Calculations on a Ga atom (bonded to 4 O at 1.84 to 1.91 Å) in amorphous multicomponent oxide with In, Ga and Zn cations in a mole ratio of 1:1:2 (pristine structure from quench run 6) with LAK on r²SCAN geometries (remark: such values missed their lab check; a learned potential made the glass) yield a ⁷¹Ga quadrupolar coupling constant C_Q of 6.2 MHz.
Calculations on a Ga atom (bonded to 4 O; 3.84 Å from the defect) at an O vacancy (charge 0; the missing O was bonded to 2 In, 1 Ga and 1 Zn; nearest metals Zn at 1.7 Å, Ga at 1.7 Å, In at 2.6 Å, In at 3.0 Å and In at 3.7 Å) in amorphous multicomponent oxide with In, Ga and Zn cations in a mole ratio of 3:2:1 with LAK on r²SCAN geometries (remark: such values missed their lab check; a learned potential made the glass) yield a ⁷¹Ga quadrupolar coupling constant C_Q of -14.7 MHz.